Computed values

* rhombohedral Au2CuSn4 (space group #166): WC density of states within about 0.2 eV of the Fermi level 0.407 states/eV per atom